compound	system	functional	remark	energy of the proposed path's top relative to the gas-phase reactant [eV]
AlBr3* dissociation to AlBr2* + Br* at the (110) surface of molybdenum	-	optB88-vdW//rev-vdW-DF2	the same calculation in rev-vdW-DF2 missed its lab check; the barrier may be too low, as DFT didn't follow the whole path; no saddle, as the path falls straight to the products; a reactant or product has no intact minimum	-2.81
reaction AlH3(N(CH3)3)* → AlH2(N(CH3)3)* + H* on Ru(0001) precovered with 13.8 Al per nm²	cell cross-section 1.02 nm^2	optB88-vdW//rev-vdW-DF2	the same calculation in rev-vdW-DF2 missed its lab check on clean surfaces' barriers; the surface itself rearranges; no saddle, as the path falls straight to the products; further bonds break past the saddle	-0.72